Formula	Symmetry	Method	Remark	Mixing energy relative to YTaN2O and YNbN2O in the Ima2 structure [meV per atom]
Y2TaNbN4O2	C2	HSE06	doubtful: it includes the strain energy of another functional's geometry	-0.222